Computed values

PBE+D4 gives ordered In₀.₂₅Ga₀.₇₅Se (P3m1) (remark: doubtful: it includes the strain energy of another functional's geometry) an E_form of -0.51 eV/atom.